{"compound": "regular Ga-O bonding site near the all-amorphous interface of Al2O3 on InGa3Zn2O8", "system": "1.3 Å into the amorphous Al2O3 from interface 1, total charge 0, reaction: among the atoms of Ga-O + H2, a step that breaks H-H and forms O-H and Al-H", "method": "HISS", "remark": "one path at one site in one model; a more direct path may be much lower; a higher saddle may be missing; not checked against measurements", "activation energy of the forward reaction [eV]": 1.47, "reverse reaction barrier [eV]": 0.49}
{"compound": "the aqueous cleavage of the Si-Ge bond of Si(GeH3)2F-GeH3 (a cluster model of SiGe) by HF2⁻", "system": "3 further explicit waters, etchant at 1 mol/L, associative path", "method": "PBE0-D3(BJ)/SMD//B3LYP-D4", "remark": "this method missed its lab check; no saddle was found, so a constrained structure stands in for it", "free energy of the Si–F bond-forming transition state TS1 relative to the isolated reactants at 25 °C [kJ/mol]": 42.4, "Gibbs free energy change ΔG on going from the separated reactants to the second TS (Si–Ge scission) at 25 °C [kJ/mol]": 75.5, "relative Gibbs energy of transition state 3 (Si-F formation and 2 H transfers, separated reactants = 0, 25 °C) [kJ/mol]": 69.7}
{"compound": "amorphous InGaZnO4", "system": "Zn atom (bonded to 5 O; 3.82 Å from the defect) at an O vacancy holding two H (charge 0; as two H on metals; the missing O was bonded to 1 Ga and 3 Zn; nearest metals Zn at 1.7 Å, Zn at 1.9 Å, Zn at 2.5 Å, Ga at 3.1 Å and In at 3.4 Å)", "method": "HSE06 on r2SCAN geometries", "remark": "such values missed their lab check; a learned potential made the glass", "⁶⁷Zn quadrupolar coupling constant C_Q [MHz]": -14.5}
{"compound": "gaseous CF2Cl2", "system": "name: dichlorodifluoromethane", "method": "ωB97X-D3(BJ)", "C–F distance (center to ligand) [Å]": 1.334, "C–Cl distance (center to ligand) [Å]": 1.756, "Cl–C–Cl angle [deg]": 111, "∠Cl–C–F [deg]": 109, "F–C–F angle [deg]": 108}
{"compound": "NiAl", "space_group": "Pm-3m", "system": "hop of a host Al atom into an adjacent Al vacancy, jump vector (1, 0, 0) in fractional coordinates, jump length 2.86 Å", "method": "r2SCAN + a wind-force scattering model", "remark": "this method missed its lab check; the calculated sign isn't robust; its sign is often wrong in transition metals", "wind effective valence times resistivity, K, with the current parallel to the atomic jump (negative sign for a wind force along the electron flow) [μΩ·cm]": 25}
{"compound": "CNH2_ads → NH2_ads + C_ads on Ni2Si(100) (δ phase, Ni surface termination, Miller indices for b < a < c)", "method": "harmonic transition-state theory on RPBE//rev-vdW-DF2", "remark": "the surface itself rearranges", "decadic logarithm of the forward rate coefficient in s⁻¹ at 200 °C": -1.0, "decadic logarithm of the forward rate coefficient in s⁻¹ at 300 °C": 1.5, "decadic logarithm of the forward rate coefficient in s⁻¹ at 400 °C": 3.2, "300 °C reverse rate constant per site at unit coverages, log10(k/s⁻¹)": 0.9}
{"compound": "SiMe3(NMe2) adsorbed on hydroxylated monoclinic HfO2(001), with 7.6 bridging OH per nm²", "system": "coverage 0.95 per nm², intact", "method": "r2SCAN+rVV10", "net atoms-in-molecules (Bader) charge on the adsorbate [e]": 0.08, "vacuum-level change caused by the adsorbate [eV]": -0.73}
{"compound": "α-cristobalite SiO2(101) slab with single (Q3) silanols at a coverage of 4.9 nm⁻²", "system": "Si atom (in a molecule with no bond to the surface; bonded to 3 O and C) of intact adsorbed (3-aminopropyl)triethoxysilane, areal coverage of 0.61 per square nanometer", "method": "PBEsol ΔSCF on r2SCAN+rVV10 geometries", "remark": "its lab check passed, but had no case like this", "Si 2p3/2 core-level binding energy (CLBE, from the surface's pre-adsorption vacuum level, aligned to one measured peak) [eV]": 107.08, "ΔBE(Si 2p3/2) vs. the substrate peak [eV]": -1.32}
{"compound": "gaseous AlF2Cl", "method": "PBE0-D3(BJ)", "R(Al-F), central atom-ligand [Å]": 1.631, "R(Al-Cl), central atom-ligand [Å]": 2.060, "central Al atomic charge from intrinsic atomic orbitals [e]": 1.56, "central-atom Al charge from Bader charge analysis [e]": 2.52}
{"compound": "ZB InP", "system": "As replacing In (AsIn), charge state +2, free-carrier scattering neglected, defect concentration 1 × 10²⁰ cm⁻³", "method": "PBEsol (partly with r2SCAN force constants) + T-matrix and Boltzmann transport", "remark": "the same calculation in r2SCAN missed its lab check on dopants that give free carriers", "mean phonon-defect scattering rate τ⁻¹ at 0.5 THz from the mass perturbation VM alone [ns⁻¹]": 0.0072, "mean phonon-defect scattering rate τ⁻¹ at 1 THz from the mass perturbation VM alone [ns⁻¹]": 0.16, "mean phonon-defect scattering rate τ⁻¹ at 1.5 THz from the mass perturbation VM alone [ns⁻¹]": 1.7, "mean phonon-defect scattering rate τ⁻¹ at 2 THz from the mass perturbation VM alone [ns⁻¹]": 13, "mean phonon-defect scattering rate τ⁻¹ at 3 THz from the mass perturbation VM alone [ns⁻¹]": 11}
{"compound": "gas-phase reaction GeCl4(OMe2) → GeCl4 + Me2O", "method": "ωB97M-V//PBE0-D3(BJ)", "remark": "not checked against measurements; a ligand is only loosely held", "bond dissociation energy at 298 K (as an enthalpy) [kJ/mol]": 15.1, "reaction Gibbs free energy at 298 K and 1 bar [kJ/mol]": -22, "reaction Gibbs free energy at 500 K and 1 bar [kJ/mol]": -52, "reaction Gibbs free energy at 700 K and 1 bar [kJ/mol]": -81}
{"compound": "short-circuited SrRuO3/PbTiO3/SrRuO3 (001) capacitor with a tetragonal P4mm film and RuO2-terminated electrodes", "system": "21 cation planes with PbO outermost, SrRuO3 (Pm-3m perovskite) strained to the film's in-plane cell, sharp-interface monodomain model", "method": "r2SCAN+rVV10", "remark": "not checked against measurements", "mid-film ε⊥ (vs. bulk clamped to the film's in-plane lattice) [%]": -1.9, "bulk value of the average out-of-plane cation–anion polar shift [Å]": 0.41}